Calculated properties

## rhombohedral LaGaO3 (R-3c), Ga on La's site
r2SCAN with HSE06 band edges results
N_unpaired (q = +2): 0.00
N_unpaired (q = +1): 1
N_unpaired (q = 0): 0.00
N_unpaired (q = -2): 0.00

## wolframite-type ScTaO4 (P2/c), (011) surface, ending in O over Sc
r²SCAN results
surface relaxation Δz of the outer O atoms (relative to the slab center, outward positive): -0.06 Å

## tetragonal YPd₂Ge₂ (I4/mmm, No. 139), (101) surface plane, terminated by a half layer of Y over Pd
r²SCAN results
mean in-plane tensile surface stress: 0.9 N/m

## monoclinic Cu₂RuO₅ (C2/m, No. 12), (101̄) surface plane, terminated by O over O
r²SCAN results
m_loc of the uppermost Cu sites: 0.50 Bohr magnetons
m_loc of the uppermost Ru sites: 0.57 Bohr magnetons

## tetragonal SrHfPt (P4/nmm, No. 129), (103) surface plane, terminated by Sr over Pt (out of HfPt), Hf (out of HfPt) and Sr
r²SCAN results
surface energy: 0.92 J m-2

## triclinic Mg₃Fe₄V₆O₂₄ (P1̄, No. 2), (021) surface plane, terminated by a half layer of O over O, O, O, O, a half layer of O and O
r2SCAN+U results
surface relaxation Δz of the outer O atoms (relative to the slab center, outward positive): 0.20 Å

## cubic Mg₃V₂Al₁₈ (Fd3̄m, No. 227), (100) surface plane, terminated by Mg (out of MgAl₄) over 4 Al
r²SCAN results
work function Φ: 4.16 eV

## MnV2Br6 (C2/m)
r2SCAN+U+rVV10 results
magnetic moment per atom: 0.00 Bohr magnetons per atom

## tetragonal CoIr (I4₁/amd, No. 141), (101) surface plane, terminated by Co over Ir
r²SCAN results
m_loc of the uppermost Co sites: 2.14 Bohr magnetons

## beta-Ga₂O₃, N–Ge defect pair (NO–GeGa)
HSE results
remark: the host may rearrange around Ge_Ga–N_O(+3)
metastable E(+4/+3) - E_VBM: 0.15 eV
metastable E_CBM - E(+4/+3): 4.03 eV

## tetragonal YZr₄N₄ (I4/m, No. 87), (110) surface plane, terminated by a half layer of Y over ZrN
r²SCAN results
work function Φ: 2.52 eV

## HfZrO4 (Pc), Ga on Hf's site next to Y on Hf's site, an ordered alloy
r²SCAN results
remark: some electrons of Ga_Hf–Y_Hf(-4) may be the host's own; the host may rearrange around Ga_Hf–Y_Hf(-4)
E(−2/−4) - E_VBM: 4.68 eV